* Ru3Ir5 (P4/mmm): SevenNet-l3i5 (machine-learned potential) (remark: without LO-TO splitting) highest-frequency Γ mode without LO–TO splitting 235 1/cm
* W8SiGe3 (P422): HSE06 (remark: without LO-TO splitting) highest-frequency Γ mode without LO–TO splitting 442 1/cm
* Ga2In2AsP3 (P3m1): GFN1-xTB (tight binding) (remark: without LO-TO splitting) highest-frequency Γ mode without LO–TO splitting 360 1/cm
* Ni2NbTi3 (P4/mmm): PBEsol (remark: without LO-TO splitting) highest-frequency Γ mode without LO–TO splitting 300 1/cm
* PtGe4S2Se3 (R3m): PET-OMAD-S (machine-learned potential) (remark: without LO-TO splitting) highest-frequency Γ mode without LO–TO splitting 228 1/cm
* GaIn3As3Sb (Pm), with the lattice vectors of In3GaP3Sb: r2SCAN (remark: without LO-TO splitting) highest-frequency Γ mode without LO–TO splitting 251 1/cm
* CaYSeS (R3m), +2.4% shear strain between [0001] and [1-100]: PBEsol (remark: without LO-TO splitting) highest-frequency Γ mode without LO–TO splitting 292 1/cm
* BaHfAs2O8 (C2/m): SevenNet-l3i5+D3(BJ) (machine-learned potential) (remark: without LO-TO splitting) highest-frequency Γ mode without LO–TO splitting 913 1/cm